DFT results

According to r2SCAN+D4, LiAuI<sub>4</sub> (lithium gold iodide) in P2<sub>1</sub>/c, monoclinic has a shear modulus G of 8 GPa and a Young's modulus (Y) of 19 GPa. According to r2SCAN, Zr<sub>3</sub>GeO<sub>8</sub> in I-42m, tetragonal (spin polarization neglected) has a shear modulus G of 64.9 GPa and a Young's modulus (Y) of 177 GPa. At the r2SCAN level, the (110) facet of NbAl intermetallic in Cmmm, orthorhombic shows a surface energy per unit area of 2.29 J/m². According to r2SCAN+rVV10, ordered ZnTe<sub>0.75</sub>S<sub>0.25</sub> in Pmm2, orthorhombic has a magnetization M of 0.00 μB/atom. According to r2SCAN, the (011) facet of LiSr<sub>2</sub>Ga<sub>7</sub> intermetallic in C222, orthorhombic has a work function Φ of 3.64 eV. According to r2SCAN, averaged at 300 K, over all directions, GaSrAsO in P6<sub>3</sub>mc, hexagonal has a ⟨m<sub>h</sub>*⟩ of 0.55 m_0. At the r2SCAN level, CaNi<sub>6</sub>Si<sub>4</sub> (calcium nickel silicide) in P-6m2, hexagonal shows a bulk modulus B<sub>0</sub> of 172 GPa. According to r2SCAN, PrMn2GeSi in I4mm has an E<sub>form</sub> of -0.62 eV atom⁻¹. According to r2SCAN+rVV10, TcP<sub>3</sub> (technetium phosphide) in Pnma, orthorhombic has a volumetric mass density of 5.18 g cm⁻³, a formation energy with respect to competing phases of -5 meV per atom and a cohesive energy of the solid of 4.86 eV atom⁻¹. At the r2SCAN+rVV10 level, Hf<sub>3</sub>Al<sub>3</sub>C<sub>5</sub> (hafnium aluminum carbide) in P6<sub>3</sub>/mmc, hexagonal shows an E<sub>form</sub> of -0.73 eV atom⁻¹. According to r2SCAN, CuNiSe<sub>2</sub> (copper nickel selenide) in P3m1, trigonal (remark: the magnetic order is undecided) has a magnetization M of 0.00 μB/atom. At the r2SCAN level, a dilute Sn solute in Nb15SnC8 in Cm shows a dopant heat of solution ΔH<sub>sol</sub> of 2.28 eV, an enthalpy of solution of the dopant at saturation of 2.48 eV, a dopant relaxation volume of 2.5 Å^3 and a solute-vacancy binding energy of 1.64 eV.